Computed values

## Zr4H3F (I-42m)
LDA results
remark: doubtful: it includes the strain energy of another functional's geometry
ΔH_mix relative to ZrH (P42/mmc) and ZrF (P42/mmc): -15.17 meV atom⁻¹